At the PBEsol level, LaAuGe in P-6m2, No. 187 shows a theoretical density of 9.723 g/cc, an average nearest-neighbor distance ⟨d_NN⟩ of 2.794 Å, a unit-cell edge length a of 4.418 Å, a c of 4.127 Å and an average of the 12 shortest interatomic distances from the La site of 3.281 Å.